Simulation summary

ordered TiGe1.5Si0.5 [Pmma, #51] was studied in r2SCAN meta-GGA, where its mean imaginary part of the interband dielectric function from 800 to 2500 nm equals 29. Within r2SCAN meta-GGA, the Ti-Pt-Zn compound TiPt2Zn [Pmmn, #59] is found to have a mean imaginary part of the interband dielectric function from 800 to 2500 nm of 30. the platinum thallium phosphide Pt5TlP [P4/mmm, #123] was studied in r2SCAN meta-GGA, where its mean imaginary part of the interband dielectric function from 800 to 2500 nm equals 35. Within r2SCAN meta-GGA, SrPd8P2 [C2/m] is found to have a mean imaginary part of the interband dielectric function from 800 to 2500 nm of 38. the zirconium indium nitride Zr3InN [R-3c, #167] was studied in r2SCAN meta-GGA, where its mean imaginary part of the interband dielectric function from 800 to 2500 nm equals 35. Within r2SCAN meta-GGA, the Zr-Ti-In compound ZrTi2In [P4/mmm, #123] is found to have a mean imaginary part of the interband dielectric function from 800 to 2500 nm of 41. WPdB [Cmcm] was studied in r2SCAN meta-GGA, where its mean imaginary part of the interband dielectric function from 800 to 2500 nm equals 36. the La-Ru-Ga compound LaRu2Ga2 [I4/mmm, #139] was studied in r2SCAN meta-GGA, where its mean imaginary part of the interband dielectric function from 800 to 2500 nm equals 35. Within r2SCAN meta-GGA, Cu4Au3Zn2 [P-1] is found to have a mean imaginary part of the interband dielectric function from 800 to 2500 nm of 25. the ruthenium sulfide RuS [P4/nmm, #129] was studied in r2SCAN+rVV10, where its mean imaginary part of the interband dielectric function from 800 to 2500 nm equals 6.6. SrNiCu [P-6m2] was studied in r2SCAN meta-GGA, where its mean imaginary part of the interband dielectric function from 800 to 2500 nm equals 16. CrB-type SrSi was studied in r2SCAN meta-GGA, where its mean imaginary part of the interband dielectric function from 800 to 2500 nm equals 9.1. Within r2SCAN meta-GGA, the barium gold germanide Ba2Au5Ge [Imm2, #44] is found to have a mean imaginary part of the interband dielectric function from 800 to 2500 nm of 31. the hafnium zinc nitride Hf2ZnN [Cmcm, #63] was studied in r2SCAN meta-GGA, where its mean imaginary part of the interband dielectric function from 800 to 2500 nm equals 30. Within r2SCAN meta-GGA, Pd4Cu2Ag3 [C2/m] is found to have a mean imaginary part of the interband dielectric function from 800 to 2500 nm of 26. Within r2SCAN meta-GGA, the niobium zinc tin carbide Nb4ZnSnC2 [P-6m2, #187] is found to have a mean imaginary part of the interband dielectric function from 800 to 2500 nm of 40.